{"formula": "LaTi2Rh2", "sg": "I4/mmm", "case": "substitutional lutetium on the lanthanum site (Lu_La), substitution level 1/5", "xc": "HSE06", "substitution energy E_sub [eV]": -0.08}
{"formula": "Hf2Zr2MoWIr2", "sg": "P-4m2", "xc": "LDA", "calculated band gap [eV]": 0.00}
{"formula": "SrIrNiZn", "sg": "R3m", "xc": "r2SCAN", "cell parameter a [Å]": 4.232, "unit-cell parameter c [Å]": 15.65, "density [g cm⁻³]": 8.287, "average nearest-neighbor distance [Å]": 2.591, "minimum interatomic distance [Å]": 2.453}
{"formula": "AgInP2Se6", "sg": "P-31c", "case": "sheet, 1 layer", "xc": "rVV10", "ionization potential [eV]": 5.50}
{"formula": "YInSe2S", "sg": "Cm", "xc": "r2SCAN+D3(BJ)", "average electron effective mass [m_e]": 0.20}
{"formula": "La3FeGa3Ge2", "sg": "P-62m", "xc": "r2SCAN+rVV10", "average volume per atom [Å³/atom]": 21.7}
{"formula": "Mn2CoB2", "sg": "Cmmm", "xc": "WC", "remark": "doubtful: it includes the strain energy of another functional's geometry", "enthalpy of formation [eV/atom]": -0.40}
{"formula": "Co3NiAg2Al15", "sg": "Cm", "xc": "SOGGA11", "net magnetization [μB/atom]": 0.06}
{"formula": "Ca3La2", "sg": "R-3m", "case": "neutral missing calcium atom (v_Ca) (next to 9 Ca and 3 La), calculated in a cell of 35 atoms", "xc": "HSE12s", "mean density of states in a window of roughly ±0.4 eV centred on EF [states/eV per atom]": 1.101}
{"formula": "Ca2MgGa3Al4", "sg": "P-4m2", "case": "neutral missing calcium atom (v_Ca), calculated in a cell of 30 atoms", "xc": "r2SCAN", "mean density of states in a window of roughly ±0.4 eV centred on EF [states/eV per atom]": 0.243}
{"formula": "MgHgS2", "sg": "Cm", "case": "(010) facet, 3.8-Å-thick slab", "xc": "HSE06", "calculated smallest direct gap [eV]": 3.095}
{"formula": "TiNi5", "sg": "F-43m", "xc": "r2SCAN", "mean density of states in a window of roughly ±0.4 eV centred on EF [states/eV per atom]": 1.186, "Hill shear modulus [GPa]": 107.1, "Hill-averaged Young's modulus [GPa]": 275.4, "C11 [GPa]": 340.5, "C12 [GPa]": 151.2, "C44 [GPa]": 116.3}
{"formula": "CsKS", "sg": "P4/nmm", "case": "(100) surface, 15.1 Å film", "xc": "r2SCAN", "surface formation energy [J/m²]": 0.26}
{"formula": "MnS2O6F2", "sg": "P-3", "case": "two-dimensional (2D) nanosheet, 1-layer", "xc": "r2SCAN+rVV10", "remark": "doubtful", "average electron effective mass [m_e]": 8.14}
{"formula": "CoPtNi6", "sg": "P4/mmm", "case": "neutral platinum-on-nickel antisite defect (Pt_Ni) (next to 4 Co and 8 Ni), 32-atom cell, μi = μi(pure element)", "xc": "SOGGA", "remark": "doubtful: it includes the strain energy of another functional's geometry", "defect formation energy [eV]": -0.27}
{"formula": "LaPt2ZnSi", "sg": "P4/nmm", "case": "(100) facet, 6.3-Å-thick slab", "xc": "r2SCAN", "E_vac − EF [eV]": 3.75}
{"formula": "Ti5Se4", "sg": "I4/m", "case": "(101) surface, 6.5 Å film", "xc": "r2SCAN+D3(BJ)-ATM", "E_vac − EF [eV]": 3.55}
{"formula": "half-Heusler HoNiBi", "xc": "r2SCAN", "net magnetization [μB/atom]": 1.26}
{"formula": "ZnV2O6", "sg": "C2", "case": "substitutional palladium on the zinc site (Pd_Zn), substitution level 1/4", "xc": "r2SCAN", "remark": "doubtful: it includes the strain energy of another functional's geometry", "substitution energy E_sub [eV]": 2.52}
{"formula": "WCoPt2", "sg": "Cmcm", "xc": "MACE-MPA-0 (machine-learned potential)", "aggregate shear-wave velocity VS [km s⁻¹]": 2.573, "Debye temperature ΘD from the average sound velocity [K]": 353.5}
{"formula": "CeCoGe3", "sg": "I4mm", "case": "(100) facet, 8.5-Å-thick slab", "xc": "PBEsol", "average nearest-neighbor distance [Å]": 2.431, "film thickness (nucleus to nucleus) [Å]": 6.678, "minimum interatomic distance [Å]": 2.226}
{"formula": "Sc2PdAg", "sg": "Fm-3m", "xc": "r2SCAN+rVV10+SOC", "average volume per atom [Å³/atom]": 18.6}
{"formula": "La8Bi3Te4Se", "sg": "R-3m", "case": "Sb substituting for Bi, 1 in 6", "xc": "r2SCAN", "mean density of states in a window of roughly ±0.4 eV centred on EF [states/eV per atom]": 0.547}
{"formula": "Ag4Al3", "sg": "Immm", "xc": "MACE-MPA-0 (machine-learned potential)", "average volume per atom [Å³/atom]": 16.8}